CaF2 (space group Fm-3m), vanadium (V, which isn't a vacancy) on Ca's site by HSE06 hybrid DFT → distance from the V atom to its nearest neighbour, F (charge +3) 1.82 Å, displacement of the V atom from the lattice site (charge +3) 0.01 Å, distance from the V atom to its nearest neighbour, F (charge +2) 1.96 Å, displacement of the V atom from the lattice site (charge +2) 0.01 Å, distance from the V atom to its nearest neighbour, F (charge 0) 2.18 Å, displacement of the V atom from the lattice site (charge 0) 0.00 Å